First-principles data

Zn3STe2 (C222), -1.2% biaxial strain in the (001) plane by MACE-MPA-0 (machine-learned potential) -> average volume per atom 26.1 Å^3/atom
Y2InGaO6 (P-6m2), at 4 GPa by MACE-MPA-0 (machine-learned potential) -> average volume per atom 13.4 Å^3/atom
trigonal WMoS2Se2 (P3m1, trigonal) by optB88-vdW -> average volume per atom 19.7 Å^3/atom
hexagonal Ba3PBi (P6_3/mmc, hexagonal) by PBE -> average volume per atom 42.7 Å^3/atom
AgAl7 (C2/m), at 3 GPa by PET-MAD-S 1.6 (machine-learned potential) -> average volume per atom 15.5 Å^3/atom
Co3NiSi4 (R3), +3% uniaxial strain along [1-100] by GFN1-xTB (tight binding) -> average volume per atom 11.8 Å^3/atom
cubic yttrium monoxide (F-43m, cubic), -2% (110) biaxial strain by PBE -> average volume per atom 18.1 Å^3/atom
monoclinic ordered Ge0.8125Si0.1875 (Cm, monoclinic), ε_[010] = -1.5%, uniaxial by GFN1-xTB (tight binding) -> average volume per atom 23.7 Å^3/atom
SrMg2As2 (P-3m1) by SevenNet-l3i5 (machine-learned potential) -> average volume per atom 25.6 Å^3/atom
tetragonal cesium titanium phosphide (CsTi2P2) (I4/mmm, tetragonal) by PBE -> average volume per atom 26.8 Å^3/atom
orthorhombic scandium niobate (Pmn2_1, orthorhombic) by PET-OMat-S (machine-learned potential) -> average volume per atom 12.0 Å^3/atom
orthorhombic ordered NiGe0.5Si0.5 (Pmn2_1, orthorhombic), +3% (001) biaxial strain by PET-MAD-S 1.6 (machine-learned potential) -> average volume per atom 12.9 Å^3/atom